Compound & Case & Method & Remark & Result \\
\hline
hydroxylated monoclinic ZrO2(-111), with 4.5 bridging OH per nm² & tricarbonyl(trimethylenemethane)ruthenium adsorbed on a full inhibitor layer of butanethiol (bound by BuSH + OH* → C4H9S* + H2O; 3.0 per nm²), less one molecule per cell,, 1.33 nm² cell & transition-state theory on optB88-vdW//r²SCAN+rVV10 & not checked against measurements; with estimated vibrations & Arrhenius parameter E$_{a}$ of molecular desorption at 250 °C 1.10 eV; lg(k$_{des}$/s⁻¹), molecular desorption, T = 150 °C 4.9; lg(k$_{des}$/s⁻¹), molecular desorption, T = 250 °C 7.5; lg(k$_{des}$/s⁻¹), molecular desorption, T = 350 °C 9.2 \\
a-InGaZnO$_{4}$ (low density, 5.53 g/cc) & O atom (bonded to 1 In, 1 Ga and 1 Zn; 3.11 Å from the defect) at an O vacancy holding two H (charge 0; as two H on metals; the missing O was bonded to 1 In and 2 Ga; nearest metals Ga at 1.6 Å, In at 2.2 Å, Ga at 2.5 Å, Zn at 2.9 Å and Ga at 3.6 Å) & r2SCAN & not checked against measurements; a learned potential made the glass; with the core hole its sign may differ & initial-state O 1s core-level binding energy shift relative to the O average in the defect-free film -0.26 eV; initial-state chemical shift of the O 1s XPS binding energy from the same atom's defect-free value -0.21 eV \\
the reactant complex of the gas-phase abstraction In(CH3)3 + Cl → In(CH2)(CH3)2 + HCl & doublet & PBE0-D3(BJ)//ωB97X-D3(BJ) & not checked against measurements & H − H(separated reactants) at 298 K -186.0 kJ mol⁻¹ \\
unsupported (111) nanosheet comprising 5 cationic layers of orthorhombic Pca21-Hf$_{0.5}$Zr$_{0.5}$O$_{2}$ & 3 OH⁻ attached to the positive polar surface and 3 H⁺ to the negative one per 91 Å², 1×2 in-plane supercell, polar c axis, Hf planes alternating with Zr planes & LDA on r²SCAN+rVV10 geometries & not checked against measurements; includes the effect of the field from its faces' net charge & surface excess energy per unit area relative to the parent crystal and gaseous H$_{2}$O at 0 K, averaged over both sides 1.000 J m-2; energy with respect to the bulk monoclinic (P21/c) phase and isolated H$_{2}$O at 0 K 326.6 meV per cation; E$_{ads}$ per charge pair put on the faces of the bare film by taking up H$_{2}$O (negative if favourable) -2.230 eV \\